AlN(000-1)–ZrCr2 interface | r2SCAN | interfacial energy per unit area (γ_int) 2.31 J m-2
P4/nmm LiOH(001) on Pm-3m Ca3BiN(100) | r2SCAN+rVV10 | interface separation energy 1.13 J m-2 | minimum distance across the interface d_min 1.02 angstrom | dipole potential step across the interface -1.19 eV
P-3m1 PdTe2(0001) on R3m InSe(0001) | r2SCAN+rVV10 (remark: this method failed a lab check: work of separation) | interface separation energy 0.30 J m-2
ZnSe/Zn0.8125Mg0.1875S0.125Se0.875 on GaAs(001) | HSE06 with spin–orbit coupling | conduction band offset (Zn0.8125Mg0.1875S0.125Se0.875 relative to ZnSe) 0.033 eV | valence band offset (ZnSe relative to Zn0.8125Mg0.1875S0.125Se0.875) 0.209 eV | calculated Eg(ZnSe) 2.318 eV | calculated Eg(Zn0.8125Mg0.1875S0.125Se0.875) 2.561 eV
Fm-3m K2Te(111) on I4/mmm Ba2ZrS4(001) | r2SCAN+rVV10 | interface separation energy 0.39 J m-2 | minimum distance across the interface d_min 2.97 angstrom | dipole potential step across the interface -0.97 eV
cubic Gd2O3(110)/cubic Si(110) junction | r2SCAN+rVV10 with HSE06 band edges (remark: 4f levels left out) | valence band offset (Gd2O3 relative to Si) -3.58 eV | conduction band offset (Gd2O3 relative to Si) 0.69 eV [observed: the interface of Si with Gd2O3: valence band offset 2.2 eV (Si's edge is the higher, film, XPS), conduction band offset 2.1 eV (Gd2O3's edge is the higher)]
BeTe(001)–ZrGa interface | r2SCAN | interfacial energy per unit area (γ_int) 0.09 J m-2
P-3m1 Ge2Sb2Te5(0001) on P63/m Si3N4(10-10) | r2SCAN+rVV10 with HSE06 band edges | valence band offset (Ge2Sb2Te5 relative to Si3N4) 2.33 eV | conduction band offset (Ge2Sb2Te5 relative to Si3N4) -3.13 eV
largely disordered Ir3Sr on a-ZrO2, interfacial oxygen 4.5 nm⁻² | r2SCAN (remark: a learned potential made the glass; this method failed its lab check) | Φm,eff 4.180 eV
HfN(100)/ML GeS | r2SCAN+rVV10 with HSE06 band edges (remark: the sheet didn't stay whole; this method failed a lab check: a barrier's change between two contacts, against spectra) | electron Schottky barrier 0.607 eV | hole Schottky barrier 1.792 eV
P4/mmm FePt(100) on R-3m SrSn2As2(0001) | r2SCAN+rVV10 | interface separation energy 2.12 J m-2 | minimum distance across the interface d_min 2.62 angstrom | work function difference (FePt minus SrSn2As2) 0.87 eV
Mo0.25W0.75Te2/Bi2Se3 vdW heterojunction | r2SCAN+rVV10 with HSE06 band edges (remark: unreliable, as it has next to no gap; this method failed a lab check: barrier for holes) | valence band offset (Bi2Se3 relative to Mo0.25W0.75Te2) -1.397 eV
hexagonal Hf(10-10)/hexagonal ZnO(10-10) | r2SCAN+rVV10 (remark: this method failed a lab check: work of separation) | interface separation energy 3.95 J m-2
cubic CeO2(110)/trigonal Si3N4(10-10) junction | r2SCAN+rVV10 with HSE06 band edges | valence band offset (CeO2 relative to Si3N4) -1.81 eV | conduction band offset (CeO2 relative to Si3N4) -4.47 eV
Pm-3m NiAl(110) on C2/m BaBiO3(10-1) | r2SCAN+rVV10 (remark: this method failed a lab check: work of separation) | interface separation energy 2.66 J m-2
C2/c Nb2O5(100) on P63/mmc Ru(0001) | r2SCAN+rVV10 (remark: carriers leaked into the film; an idealized interface; this method failed its lab check) | clamped-ion interfacial 1/C -3.3 m²/F | clamped-ion equivalent oxide thickness change ΔEOT -1.1 angstrom